## RbMgInBr6 (P312), on the lattice of RbCdInBr6
PBEsol results
static permittivity: 7

## NaLaS2 (R-3m)
r2SCAN results
static permittivity: 14

## InTlRbCsO₄ (No. 10)
r2SCAN results
static permittivity: 13

## V2WO8 (Cm)
PBEsol results
static permittivity: 59

## NbCuO₃ (No. 12), -3% biaxial strain in the (100) plane
PBEsol results
remark: doubtful
static permittivity: 21

## ReO3-type calcium hexafluorozirconate
LDA results
static permittivity: 6

## GeSe2 (I-42d), +1.5% biaxial strain in the (110) plane
r2SCAN results
static permittivity: 9

## ZrMgN₂ (No. 166), at 5 GPa
PBEsol results
static permittivity: 43

## MgZrIrIn (F-43m), -3% uniaxial strain along [110]
r2SCAN results
static permittivity: 35

## AlAuS₂ (No. 194)
PBEsol+D3(BJ) results
static permittivity: 11

## Ba₄Si₂SeS₇ (No. 1)
PBEsol results
static permittivity: 14

## La₂MgSiO₆ (No. 87), +2.4% biaxial strain in the (001) plane, other dimensions held
r2SCAN results
static permittivity: 32